Simulation summary

InGaZnO4 in the amorphous phase, In atom (bonded to 6 O at 2.12 to 2.43 Å), pristine, quenched model 6 by DFT-r2SCAN (remark: such values missed their lab check, which had only other elements; a learned potential made the glass; the sign means little, as η is near 1) -> quadrupole coupling constant C_Q of ¹¹⁵In -153 MHz, electric field gradient asymmetry parameter 0.98
amorphous In-Ga-Zn-O (In:Ga:Zn = 10:1:1), In atom (bonded to 6 O; 2.96 Å from the defect) at interstitial H (charge +1; as a hydroxyl; nearest metals In at 2.6 Å, In at 2.6 Å, In at 3.0 Å, In at 3.1 Å and In at 3.2 Å) by DFT-r2SCAN (remark: such values missed their lab check, which had only other elements; a learned potential made the glass; includes a lasting rearrangement of the glass) -> quadrupole coupling constant C_Q of ¹¹⁵In 223 MHz, electric field gradient asymmetry parameter 0.56